DFT results

r²SCAN+rVV10 predicts that Ag₃K₂RbAs₂ in R3̄m has a density of 4.83 g/cm³, an energy above competing phases of -15 meV/atom and a cohesive energy of 2.72 eV/atom.
r²SCAN gives Co₃Fe₃Si₂ (011̄8) in R3m a surface energy of 2.42 J/m².